Simulation summary

Compound, Symmetry, System, Method, Result
trigonal CoNiAs2, P-3m1, -1.6% [11-20] uniaxial strain, PW91, density of electronic states g(E) within roughly 0.2 eV on either side of the Fermi level 0.673 states/eV per atom; average electron speed at the Fermi level 4.339 10⁵ m/s
trigonal Ge2InSbTe5, P3m1, +0.8% [1-100] uniaxial strain, rev-vdW-DF2, "density of electronic states g(E) within roughly 0.2 eV on either side of the Fermi level 0.329 states/eV per atom; strain energy 0.254 meV per atom; σ (uniaxial, tension positive) 0.344 GPa"
hexagonal Ti2Ga, P6_3/mmc, -, TPSS, density of electronic states g(E) within roughly 0.2 eV on either side of the Fermi level 1.178 states/eV per atom
tetragonal LaFeSi, P4/nmm, -0.5% [110] uniaxial strain, DFT (PBEsol), "density of electronic states g(E) within roughly 0.2 eV on either side of the Fermi level 0.893 states/eV per atom; strain energy 0.309 meV per atom; σ (uniaxial, tension positive) -0.995 GPa"